| Crystal | Symmetry | Case | measured | Functional | Remark | Energy of formation [eV/atom] |
|---|---|---|---|---|---|---|
| VMoNbS6 | Cm | - | - | rVV10 | - | -1.04 |
| L12 Pd₃Ag | - | - | - | HSE | doubtful: it includes the strain energy of another functional's geometry | -0.06 |
| VSnSSe₃ | Pm, No. 6 | sheet, 1L nanosheet | - | BEEF-vdW | - | -0.41 |
| NbWTe4 | Cm | sheet, 1 layer | - | r2SCAN+rVV10 | - | -0.21 |
| W₂VSe₆ | Cm, No. 8 | - | - | rev-vdW-DF2 | - | -0.59 |
| PuBr3 | Cmcm | - | formation enthalpy = -793.3 kJ/mol (298 K) | rVV10 | - | -1.97 |
| Mg2NF | Fd-3m | - | - | optB88-vdW | doubtful: it includes the strain energy of another functional's geometry | -2.15 |
| SrO (strontia) | P4₂/mnm, No. 136 | - | SrO (Fm-3m): formation enthalpy = -3.059 eV/atom (298 K) | AM05 | - | -2.70 |